[r2SCAN] monoclinic yttrium rhodium germanide (Y₃Rh₂Ge₄) (space group C2/m, #12): L* (CIELAB colour) = 75, CIELAB a* = 1, CIE b* = 2, C*ab = 2
[r2SCAN] tetragonal Pd-Cd compound PdCd (space group P4/mmm, #123): L* (CIELAB colour) = 79, CIELAB a* = 4, CIE b* = 5, C*ab = 6
[r2SCAN] A15 Zr₃Hg: L* (CIELAB colour) = 84, CIELAB a* = 3, CIE b* = 2, C*ab = 4
[r2SCAN] hexagonal Hf-Ti compound Hf₅Ti (space group P6̄2m, #189): L* (CIELAB colour) = 81, CIELAB a* = -2, CIE b* = 1, C*ab = 3
[r2SCAN] Ca3Pd5Ga2 (space group P4/mbm): L* (CIELAB colour) = 85, CIELAB a* = -5, CIE b* = 15, C*ab = 15
[r2SCAN] tetragonal tantalum chromium phosphide (TaCrP) (space group P4/nmm, #129): L* (CIELAB colour) = 81, CIELAB a* = -3, CIE b* = -1, C*ab = 3
[r2SCAN] rhombohedral Pt-Ag-In compound Pt₂AgIn₄ (space group R3̄m, #166): L* (CIELAB colour) = 83, CIELAB a* = -2, CIE b* = 11, C*ab = 12
[r2SCAN] orthorhombic La-Ni-Ga compound La₂Ni₄Ga₃ (space group Cmce, #64): L* (CIELAB colour) = 79, CIELAB a* = 1, CIE b* = 3, C*ab = 4